Relaxed structures from a DFT study of Ir substituting for Al at the coincidence interface of IrAl(110) with O-terminated α-quartz SiO2(0001)

They can include metastable forms and reference structures, such as a clean host or a free molecule. Learned potentials proposed many of the starting structures, and made any amorphous part.

A slab (Al62Ir64O72Si30), relaxed in r2SCAN with the first 38 atoms held:
228
Lattice="0 8.4671 0 -14.9678 0 0 0 0 37.18" pbc="T T F"
Si -12.215 1.579 15.008
Si -9.733 5.807 15.061
Si -14.733 5.739 15.227
Si -7.29 1.727 15.259
Si -2.18 1.705 15.303
Si -4.706 5.992 15.285
O -13.592 0.952 15.493
O -0.994 4.904 15.822
O -10.976 5.304 15.922
O -5.91 1.82 16.134
O -8.476 5.984 16.102
O -3.346 6.146 16.165
O -8.473 1.477 16.342
O -11.264 1.665 16.34
O -3.3 1.253 16.43
O -0.937 1.65 16.403
O -5.817 5.534 16.43
O -13.713 5.913 16.502
Al -14.182 0.908 17.114
Al -2.096 5.154 17.146
Al -4.886 0.878 17.309
Al -7.585 5.045 17.321
Al -10.785 0.637 17.728
Al -10.874 5.057 17.655
Al -1.925 0.715 17.847
Al -7.863 0.76 17.882
Al -13.788 4.834 17.921
Ir -12.205 2.905 18.034
Al -4.857 4.988 17.969
Ir -9.213 7.127 18.039
Ir -6.293 2.949 18.109
Ir -0.476 2.998 18.096
Ir -9.199 3.079 18.081
Ir -3.297 3.081 18.127
Ir -3.395 7.19 18.108
Ir -12.468 7.272 18.088
Ir -6.241 7.305 18.103
Ir -0.278 7.27 18.103
O -8.785 2.972 6.513
O -11.352 7.253 6.539
O -6.067 7.254 6.507
O -13.939 2.917 6.643
O -3.563 3.072 6.628
O -1.345 7.321 6.62
O -4.603 2.249 7.55
O -7.073 6.505 7.525
O -12.172 6.411 7.647
O -2.259 6.451 7.625
O -9.66 2.238 7.654
O -14.809 2.134 7.753
Si -8.688 3.485 8.043
Si -11.264 7.684 8.096
Si -6.127 7.718 8.053
Si -13.859 3.382 8.19
Si -3.712 3.448 8.193
Si -1.347 7.67 8.199
O -6.767 0.636 8.504
O -9.305 4.871 8.516
O -11.973 0.528 8.654
O -14.519 4.741 8.696
O -4.416 4.789 8.688
O -2.049 0.508 8.782
O -7.415 3.151 8.979
O -9.953 7.381 8.99
O -12.582 3.053 9.117
O -4.96 7.347 9.105
O -0.109 7.289 9.159
O -2.58 3.051 9.274
Si -6.921 1.76 9.643
Si -9.426 6.001 9.656
Si -12.031 1.68 9.777
Si -14.523 5.913 9.803
Si -4.469 5.964 9.784
Si -2.072 1.652 9.912
O -10.563 1.952 10.393
O -5.516 2.029 10.405
O -13.038 6.185 10.369
O -3.012 6.207 10.444
O -7.994 6.26 10.368
O -0.61 1.882 10.551
O -8.012 1.251 10.716
O -10.498 5.495 10.755
O -13.053 1.206 10.944
O -0.547 5.467 11.014
O -5.508 5.554 10.955
O -3.106 1.201 11.082
Si -9.444 1.414 11.432
Si -11.936 5.699 11.454
Si -7.003 5.727 11.534
Si -4.59 1.52 11.633
Si -2.014 5.74 11.629
Si -14.475 1.467 11.662
O -9.861 8.439 12.018
O -12.392 4.292 12.09
O -7.499 4.296 12.091
O -5.235 0.206 12.309
O -2.58 4.405 12.344
O -14.941 0.13 12.437
O -9.312 2.476 12.64
O -11.837 6.822 12.607
O -14.356 2.674 12.727
O -1.956 6.905 12.743
O -4.504 2.664 12.773
O -6.985 6.781 12.766
Si -10.816 7.914 13.217
Si -8.434 3.673 13.255
Si -13.299 3.753 13.312
Si -6.14 7.971 13.447
Si -3.546 3.759 13.459
Si -0.986 7.943 13.508
O -11.605 0.705 13.804
O -9.402 4.804 13.839
O -14.094 4.984 13.962
O -7.147 0.54 14.161
O -1.943 0.605 14.17
O -4.499 4.859 14.162
O -12.371 3.077 14.431
O -9.95 7.266 14.4
O -7.51 3.116 14.464
O -2.626 3.065 14.602
O -5.147 7.372 14.59
O -0.203 7.2 14.695
Al -13.787 2.793 19.975
Al -10.786 2.822 20.024
Al -10.814 7.045 19.962
Al -1.824 7.045 20.03
Ir -12.287 0.702 20.077
Ir -9.326 0.694 20.052
Ir -6.336 0.717 20.111
Ir -3.34 0.708 20.077
Ir -0.348 0.742 20.087
Al -7.814 2.833 20.064
Al -4.824 2.809 20.081
Al -1.85 2.842 20.11
Ir -12.309 4.932 20.052
Ir -9.327 4.948 20.085
Ir -6.336 4.945 20.098
Ir -0.327 4.937 20.078
Ir -3.324 4.965 20.13
Al -7.813 7.039 20.061
Al -13.822 7.069 20.1
Al -4.831 7.069 20.113
Al -13.792 0.717 22.129
Al -10.828 0.708 22.134
Al -7.83 0.706 22.147
Al -1.842 0.71 22.128
Al -13.818 4.94 22.128
Al -10.803 4.945 22.133
Al -4.829 0.706 22.157
Ir -12.309 2.831 22.169
Ir -9.318 2.81 22.187
Ir -6.334 2.825 22.208
Ir -3.34 2.826 22.193
Ir -0.325 2.819 22.188
Al -7.835 4.948 22.162
Al -4.835 4.948 22.16
Al -1.823 4.948 22.163
Ir -12.301 7.043 22.175
Ir -3.325 7.049 22.205
Ir -9.331 7.064 22.191
Ir -6.335 7.052 22.211
Ir -0.343 7.068 22.185
Ir -3.33 0.681 24.239
Ir -12.308 0.705 24.268
Ir -9.326 0.707 24.291
Ir -6.337 0.693 24.281
Ir -0.327 0.7 24.258
Al -13.811 2.825 24.293
Al -10.822 2.822 24.281
Al -7.812 2.828 24.308
Al -4.834 2.82 24.286
Al -1.824 2.815 24.271
Ir -12.311 4.935 24.261
Ir -9.321 4.936 24.288
Ir -6.324 4.944 24.308
Ir -3.331 4.926 24.285
Ir -0.34 4.938 24.274
Al -4.814 7.045 24.313
Al -1.835 7.048 24.319
Al -13.806 7.055 24.269
Al -10.828 7.062 24.307
Al -7.836 7.054 24.306
Ir -3.322 2.714 26.292
Al -13.824 0.721 26.398
Al -10.826 0.708 26.443
Al -7.814 0.714 26.416
Al -4.848 0.682 26.384
Al -1.788 0.671 26.381
Ir -12.299 2.815 26.361
Ir -9.316 2.829 26.381
Ir -6.301 2.828 26.398
Ir -0.365 2.822 26.378
Al -13.809 4.93 26.383
Al -7.816 4.943 26.449
Al -10.829 4.955 26.387
Ir -0.3 7.049 26.366
Ir -12.345 7.077 26.379
Ir -9.331 7.066 26.397
Ir -6.337 7.051 26.394
Ir -3.329 7.056 26.372
Al -4.746 4.915 26.486
Al -1.912 4.928 26.462
Ir -3.31 0.587 28.394
Ir -12.341 4.894 28.413
Ir -0.315 4.903 28.402
Ir -9.329 0.727 28.505
Ir -12.332 0.804 28.495
Ir -6.265 0.754 28.479
Ir -0.356 0.836 28.485
Ir -9.328 4.974 28.492
Ir -6.323 4.99 28.517
Al -13.83 2.84 28.624
Al -7.786 2.79 28.556
Al -10.813 2.908 28.57
Ir -3.332 5.249 28.62
Al -10.949 7.013 28.567
Al -7.809 7.166 28.58
Ir -4.631 2.971 28.675
Ir -2.03 2.974 28.669
Al -4.948 7.119 28.69
Al -1.576 7.104 28.679
Ir -13.849 7.144 28.842
Al -10.839 0.727 30.369
Al -4.731 1.271 30.427
Al -1.9 1.276 30.431
Al -7.851 4.969 30.376
Al -13.804 5.343 30.364
Ir -3.311 3.216 30.852

A slab (Al62Ir64O72Si30), relaxed in r2SCAN with the first 38 atoms held:
228
Lattice="0 8.4671 0 -14.9678 0 0 0 0 37.18" pbc="T T F"
Si -12.215 1.579 15.008
Si -9.733 5.807 15.061
Si -14.733 5.739 15.227
Si -7.29 1.727 15.259
Si -2.18 1.705 15.303
Si -4.706 5.992 15.285
O -13.592 0.952 15.493
O -0.994 4.904 15.822
O -10.976 5.304 15.922
O -5.91 1.82 16.134
O -8.476 5.984 16.102
O -3.346 6.146 16.165
O -8.473 1.477 16.342
O -11.264 1.665 16.34
O -3.3 1.253 16.43
O -0.937 1.65 16.403
O -5.817 5.534 16.43
O -13.713 5.913 16.502
Al -14.182 0.908 17.114
Al -2.096 5.154 17.146
Al -4.886 0.878 17.309
Al -7.585 5.045 17.321
Al -10.785 0.637 17.728
Al -10.874 5.057 17.655
Al -1.925 0.715 17.847
Al -7.863 0.76 17.882
Al -13.788 4.834 17.921
Ir -12.205 2.905 18.034
Al -4.857 4.988 17.969
Ir -9.213 7.127 18.039
Ir -6.293 2.949 18.109
Ir -0.476 2.998 18.096
Ir -9.199 3.079 18.081
Ir -3.297 3.081 18.127
Ir -3.395 7.19 18.108
Ir -12.468 7.272 18.088
Ir -6.241 7.305 18.103
Ir -0.278 7.27 18.103
O -8.784 2.973 6.512
O -11.352 7.251 6.539
O -6.068 7.253 6.506
O -13.94 2.916 6.643
O -3.562 3.073 6.627
O -1.344 7.323 6.619
O -4.603 2.25 7.548
O -7.073 6.504 7.525
O -12.173 6.411 7.647
O -2.259 6.452 7.623
O -9.66 2.238 7.652
O -14.809 2.133 7.753
Si -8.688 3.485 8.042
Si -11.264 7.684 8.095
Si -6.127 7.718 8.052
Si -13.86 3.382 8.19
Si -3.712 3.448 8.192
Si -1.346 7.67 8.198
O -6.767 0.637 8.502
O -9.306 4.871 8.515
O -11.973 0.528 8.652
O -14.52 4.74 8.696
O -4.416 4.79 8.686
O -2.05 0.507 8.783
O -7.416 3.151 8.979
O -9.953 7.381 8.99
O -12.583 3.053 9.117
O -4.961 7.347 9.104
O -0.109 7.289 9.157
O -2.58 3.051 9.273
Si -6.921 1.76 9.642
Si -9.426 6.001 9.655
Si -12.031 1.679 9.776
Si -14.523 5.912 9.802
Si -4.468 5.965 9.783
Si -2.072 1.652 9.912
O -10.563 1.951 10.392
O -5.516 2.028 10.405
O -13.038 6.184 10.368
O -3.012 6.207 10.443
O -7.994 6.26 10.367
O -0.61 1.883 10.55
O -8.013 1.249 10.714
O -10.498 5.495 10.754
O -13.053 1.204 10.943
O -0.546 5.468 11.014
O -5.508 5.553 10.953
O -3.106 1.202 11.082
Si -9.444 1.414 11.431
Si -11.936 5.699 11.453
Si -7.003 5.727 11.533
Si -4.59 1.52 11.633
Si -2.014 5.739 11.629
Si -14.475 1.466 11.661
O -9.861 8.439 12.018
O -12.392 4.293 12.09
O -7.499 4.297 12.091
O -5.233 0.207 12.31
O -2.58 4.404 12.343
O -14.942 0.13 12.436
O -9.312 2.476 12.638
O -11.837 6.823 12.606
O -14.355 2.674 12.726
O -1.957 6.905 12.743
O -4.506 2.666 12.772
O -6.984 6.782 12.764
Si -10.816 7.914 13.216
Si -8.434 3.673 13.255
Si -13.299 3.753 13.312
Si -6.14 7.972 13.446
Si -3.546 3.759 13.459
Si -0.986 7.942 13.508
O -11.605 0.706 13.804
O -9.402 4.804 13.839
O -14.095 4.983 13.962
O -7.146 0.54 14.161
O -1.943 0.604 14.17
O -4.498 4.86 14.161
O -12.371 3.077 14.431
O -9.95 7.266 14.4
O -7.51 3.116 14.464
O -2.626 3.065 14.601
O -5.147 7.372 14.59
O -0.203 7.2 14.694
Ir -9.325 0.695 20.048
Al -13.788 2.794 19.975
Al -10.786 2.822 20.023
Ir -12.31 4.931 20.048
Al -10.813 7.044 19.961
Al -1.824 7.046 20.032
Ir -12.287 0.703 20.072
Ir -6.333 0.717 20.112
Ir -3.339 0.708 20.082
Ir -0.351 0.743 20.088
Al -7.811 2.833 20.065
Al -4.823 2.809 20.083
Al -1.851 2.843 20.114
Ir -9.325 4.947 20.082
Ir -6.334 4.946 20.098
Ir -0.328 4.937 20.078
Ir -3.325 4.965 20.135
Al -7.811 7.039 20.059
Al -13.824 7.069 20.099
Al -4.831 7.071 20.115
Al -13.793 0.718 22.122
Al -10.826 0.707 22.125
Al -7.829 0.706 22.142
Al -1.842 0.712 22.131
Al -13.818 4.94 22.123
Al -10.802 4.945 22.126
Al -4.829 0.708 22.162
Ir -12.309 2.831 22.163
Ir -9.318 2.809 22.183
Ir -6.331 2.825 22.212
Ir -3.34 2.827 22.204
Ir -0.329 2.819 22.194
Al -7.835 4.947 22.159
Al -4.836 4.948 22.163
Al -1.822 4.949 22.167
Ir -12.303 7.042 22.166
Ir -9.327 7.064 22.185
Ir -6.336 7.052 22.213
Ir -3.325 7.053 22.215
Ir -0.343 7.068 22.187
Ir -12.307 0.707 24.247
Ir -12.312 4.935 24.247
Ir -9.323 0.709 24.279
Ir -6.338 0.692 24.28
Ir -3.329 0.689 24.26
Ir -0.326 0.699 24.255
Al -13.805 2.828 24.292
Al -10.824 2.824 24.285
Al -7.817 2.828 24.313
Al -4.825 2.82 24.307
Al -1.834 2.816 24.291
Ir -9.321 4.928 24.276
Ir -6.326 4.944 24.306
Ir -3.33 4.927 24.293
Ir -0.337 4.942 24.277
Al -4.822 7.046 24.316
Al -13.794 7.053 24.276
Al -10.824 7.059 24.286
Al -7.848 7.051 24.318
Al -1.826 7.05 24.326
Al -13.811 0.717 26.376
Al -10.827 0.715 26.393
Al -7.826 0.707 26.409
Al -4.857 0.691 26.373
Al -1.781 0.684 26.372
Ir -3.324 2.743 26.364
Ir -12.309 2.829 26.355
Ir -9.315 2.84 26.386
Ir -6.32 2.822 26.377
Ir -0.342 2.819 26.353
Al -13.803 4.935 26.396
Al -10.834 4.95 26.374
Al -7.831 4.945 26.45
Al -1.868 4.93 26.432
Ir -6.343 7.048 26.4
Ir -12.319 7.071 26.361
Ir -9.357 7.056 26.39
Ir -3.33 7.062 26.381
Ir -0.29 7.056 26.377
Al -4.783 4.917 26.452
Ir -3.313 0.63 28.378
Ir -9.362 0.749 28.43
Ir -12.319 0.847 28.414
Ir -12.316 4.831 28.421
Ir -0.324 4.95 28.432
Ir -6.263 0.73 28.464
Ir -0.345 0.748 28.465
Al -7.789 2.775 28.545
Ir -9.366 4.949 28.491
Ir -6.333 4.975 28.506
Ir -3.319 5.191 28.538
Al -13.889 2.827 28.613
Al -10.787 2.856 28.634
Al -4.915 7.093 28.64
Al -1.663 7.089 28.624
Al -7.878 7.159 28.561
Ir -4.663 2.928 28.779
Ir -1.972 2.928 28.759
Ir -13.665 7.106 28.808
Ir -10.99 7.052 28.846
Al -10.859 0.368 30.387
Al -4.749 1.153 30.423
Al -1.868 1.164 30.422
Al -7.878 4.959 30.372
Al -13.747 5.352 30.387
Al -3.299 3.614 30.678

A slab (Al62Ir64O72Si30), relaxed in r2SCAN with the first 38 atoms held:
228
Lattice="0 8.4671 0 -14.9678 0 0 0 0 37.18" pbc="T T F"
Si -12.215 1.579 15.008
Si -9.733 5.807 15.061
Si -14.733 5.739 15.227
Si -7.29 1.727 15.259
Si -2.18 1.705 15.303
Si -4.706 5.992 15.285
O -13.592 0.952 15.493
O -0.994 4.904 15.822
O -10.976 5.304 15.922
O -5.91 1.82 16.134
O -8.476 5.984 16.102
O -3.346 6.146 16.165
O -8.473 1.477 16.342
O -11.264 1.665 16.34
O -3.3 1.253 16.43
O -0.937 1.65 16.403
O -5.817 5.534 16.43
O -13.713 5.913 16.502
Al -14.182 0.908 17.114
Al -2.096 5.154 17.146
Al -4.886 0.878 17.309
Al -7.585 5.045 17.321
Al -10.785 0.637 17.728
Al -10.874 5.057 17.655
Al -1.925 0.715 17.847
Al -7.863 0.76 17.882
Al -13.788 4.834 17.921
Ir -12.205 2.905 18.034
Al -4.857 4.988 17.969
Ir -9.213 7.127 18.039
Ir -6.293 2.949 18.109
Ir -0.476 2.998 18.096
Ir -9.199 3.079 18.081
Ir -3.297 3.081 18.127
Ir -3.395 7.19 18.108
Ir -12.468 7.272 18.088
Ir -6.241 7.305 18.103
Ir -0.278 7.27 18.103
O -8.784 2.971 6.514
O -11.353 7.249 6.542
O -6.068 7.251 6.51
O -13.94 2.915 6.646
O -3.56 3.075 6.629
O -1.342 7.326 6.621
O -4.602 2.251 7.548
O -7.073 6.503 7.53
O -2.258 6.454 7.624
O -9.66 2.238 7.655
O -12.173 6.41 7.651
O -14.81 2.133 7.757
Si -8.688 3.485 8.044
Si -11.265 7.683 8.098
Si -6.127 7.718 8.056
Si -13.861 3.382 8.193
Si -3.711 3.449 8.194
Si -1.346 7.672 8.201
O -6.766 0.638 8.503
O -9.306 4.871 8.517
O -11.973 0.529 8.653
O -14.521 4.74 8.699
O -4.415 4.791 8.688
O -2.05 0.508 8.786
O -7.415 3.151 8.981
O -9.954 7.381 8.993
O -12.584 3.053 9.121
O -4.961 7.348 9.108
O -0.109 7.289 9.161
O -2.581 3.052 9.276
Si -6.921 1.76 9.644
Si -9.426 6.001 9.658
Si -12.032 1.679 9.779
Si -14.523 5.913 9.805
Si -4.468 5.965 9.785
Si -2.072 1.653 9.915
O -10.564 1.951 10.394
O -5.516 2.027 10.407
O -13.037 6.184 10.37
O -3.011 6.207 10.445
O -7.994 6.26 10.37
O -0.609 1.884 10.552
O -8.013 1.249 10.715
O -10.498 5.494 10.756
O -13.053 1.202 10.946
O -0.546 5.468 11.017
O -5.508 5.553 10.956
O -3.105 1.203 11.085
Si -9.445 1.413 11.433
Si -11.936 5.698 11.455
Si -7.003 5.726 11.535
Si -4.59 1.52 11.635
Si -2.014 5.739 11.631
Si -14.475 1.466 11.663
O -9.861 8.438 12.019
O -12.392 4.292 12.091
O -7.498 4.296 12.092
O -5.232 0.205 12.311
O -2.58 4.403 12.343
O -14.944 0.129 12.436
O -9.312 2.476 12.64
O -11.837 6.822 12.608
O -14.355 2.672 12.729
O -1.959 6.903 12.746
O -4.507 2.665 12.775
O -6.984 6.781 12.767
Si -10.816 7.914 13.217
Si -8.435 3.672 13.256
Si -13.299 3.752 13.313
Si -6.14 7.971 13.448
Si -3.546 3.758 13.46
Si -0.987 7.942 13.508
O -11.605 0.706 13.804
O -9.403 4.804 13.839
O -14.096 4.983 13.963
O -7.147 0.54 14.161
O -1.944 0.604 14.171
O -4.499 4.86 14.161
O -12.371 3.078 14.432
O -9.95 7.267 14.401
O -7.51 3.117 14.466
O -2.626 3.065 14.602
O -5.148 7.373 14.592
O -0.203 7.2 14.695
Ir -9.327 0.699 20.047
Al -13.789 2.797 19.976
Al -10.788 2.825 20.023
Al -10.815 7.049 19.961
Al -1.824 7.051 20.033
Ir -12.289 0.705 20.077
Ir -6.332 0.721 20.108
Ir -3.337 0.712 20.081
Ir -0.35 0.745 20.089
Al -7.812 2.836 20.064
Al -4.822 2.812 20.082
Al -1.85 2.846 20.113
Ir -12.311 4.935 20.051
Ir -6.334 4.948 20.094
Ir -0.328 4.941 20.077
Ir -9.329 4.95 20.079
Ir -3.323 4.969 20.131
Al -7.813 7.043 20.059
Al -13.823 7.074 20.103
Al -4.828 7.074 20.113
Al -13.794 0.722 22.132
Al -10.828 0.713 22.132
Al -7.829 0.711 22.141
Al -1.842 0.716 22.136
Al -13.82 4.946 22.128
Al -10.805 4.95 22.126
Al -4.828 0.714 22.161
Ir -12.311 2.836 22.168
Ir -9.32 2.814 22.178
Ir -6.332 2.83 22.203
Ir -3.338 2.833 22.199
Ir -0.327 2.824 22.193
Al -7.835 4.954 22.151
Al -4.832 4.953 22.156
Al -1.822 4.954 22.166
Ir -12.302 7.047 22.177
Ir -9.334 7.07 22.18
Ir -6.331 7.059 22.202
Ir -3.326 7.056 22.215
Ir -0.344 7.074 22.188
Ir -12.308 0.71 24.267
Ir -9.327 0.712 24.275
Ir -6.334 0.703 24.27
Ir -3.33 0.699 24.256
Ir -0.329 0.704 24.263
Al -13.811 2.832 24.294
Al -10.82 2.826 24.28
Al -7.818 2.829 24.303
Al -4.83 2.823 24.301
Al -1.83 2.822 24.289
Ir -12.31 4.943 24.261
Ir -9.323 4.939 24.264
Ir -6.322 4.946 24.285
Ir -3.33 4.929 24.29
Ir -0.34 4.949 24.276
Al -13.803 7.062 24.276
Al -10.815 7.067 24.317
Al -7.835 7.062 24.285
Al -4.826 7.055 24.326
Al -1.835 7.059 24.328
Al -13.819 0.727 26.402
Al -10.816 0.712 26.437
Al -7.816 0.726 26.407
Al -4.868 0.689 26.394
Al -1.793 0.688 26.392
Ir -3.328 2.737 26.355
Ir -12.302 2.821 26.362
Ir -9.333 2.823 26.366
Ir -6.321 2.826 26.36
Ir -0.342 2.829 26.352
Al -13.806 4.937 26.39
Al -7.824 4.937 26.394
Al -10.818 4.965 26.374
Ir -12.335 7.085 26.384
Ir -9.298 7.083 26.387
Ir -6.369 7.062 26.381
Ir -3.331 7.073 26.373
Ir -0.294 7.059 26.378
Al -4.769 4.937 26.454
Al -1.895 4.937 26.454
Ir -3.331 0.586 28.419
Ir -12.324 4.916 28.408
Ir -9.308 4.917 28.41
Ir -6.346 4.901 28.414
Ir -0.316 4.902 28.411
Ir -12.318 0.796 28.495
Ir -9.316 0.793 28.496
Ir -6.302 0.841 28.482
Ir -0.362 0.841 28.479
Al -10.818 7.012 28.55
Al -13.817 2.844 28.603
Al -7.816 2.843 28.606
Al -10.816 2.911 28.569
Ir -3.332 5.312 28.587
Ir -4.647 2.967 28.722
Ir -2.014 2.967 28.719
Al -5.104 7.113 28.689
Al -1.557 7.113 28.688
Ir -13.829 7.143 28.831
Ir -7.803 7.142 28.831
Al -10.818 0.731 30.372
Al -4.754 1.243 30.424
Al -1.909 1.245 30.424
Al -13.778 5.349 30.361
Al -7.854 5.348 30.362
Al -3.329 3.694 30.653
